Simulation summary

Within DD-RSH-CAM, Sr on Al's site in zinc-blende AlAs (F-43m) is found to have a nearest-neighbour Sr–As distance, charge state +1 of 2.92 Å, a Sr off-site displacement, q = +1 of 1.14 Å, a nearest-neighbour Sr–As distance, charge state 0 of 2.82 Å, a Sr off-site displacement, q = 0 of 0.90 Å, a nearest-neighbour Sr–As distance, charge state -1 of 2.78 Å and a Sr off-site displacement, q = -1 of 0.43 Å. Within r2SCAN on r2SCAN+rVV10 geometries, a Cl atom (in CH3Cl2Si; bonded to Si, and to Si of the surface) of reacted SiMeCl3 (split into CH3Cl2Si (on Co and Si) and Cl (on Co and Si)) on bare CoSi2(111), ending in a Si-Co-Si trilayer (coverage 0.91 per nm²) (remark: other products may be lower) is found to have a Bader atomic charge q(Cl) in the electronic ground state of -0.73 e, an atoms-in-molecules (AIM) charge on Cl with the core vacancy present and its charge counted of -0.09 e and a Bader electrons gained by the adsorbate upon core-hole creation (overestimates the charge transfer) of 0.56. Within GGA-PBEsol, hexagonal barium titanium selenide (r²SCAN geometry) (remark: without dispersion, so weakly bound layers or chains may lie too far apart) is found to have an a-axis ρ₀λ figure of merit in the constant-mean-free-path approximation of 99.0 ×10⁻¹⁶ Ω m², a product of bulk resistivity and electron mean free path for current along c, with constant mean free path of 29.9 ×10⁻¹⁶ Ω m² and a ρ_0λ from the directionally averaged conductivity in the constant-mean-free-path approximation of 55.9 ×10⁻¹⁶ Ω m². Within optB88-vdW//rev-vdW-DF2, the surface reaction CH3CH_ads → CH3C_ads + H_ads on NiAl(110), Al/Ni termination (remark: not checked against measurements) is found to have a ΔE_rxn (species adsorbed separately) of -0.32 eV.